DFT results

Within r2SCAN+rVV10, initially unpassivated ruthenium (0001) surface with fluorine adsorbed to an areal density of 4.0 atoms/nm² (0.76 nm² surface cell) (remark: this method missed its lab check on level shifts) is found to have a WF of 5.64 eV and a change in work function from the unmodified surface of 0.56 eV. A suspended 1.26 nm diameter [100]-oriented nanowire of Mo (molybdenum) (No. 229) (25 atoms per unit cell) was studied in PBEsol on rescaled r2SCAN geometries (remark: this method missed its lab check on elements' work functions), where its work function Φ equals 4.26 eV. Within PBEsol on rescaled r2SCAN geometries, a freestanding 1.86 nm thick membrane with (111) surface orientation, made of Cu (copper) (No. 225) (slab of 9 atomic layers, ordered H adlayer (9 atoms/nm²) on the top surface) (remark: this method missed its lab check on elements' work functions) is found to have a WF (avg. of top and bottom faces) of 4.92 eV.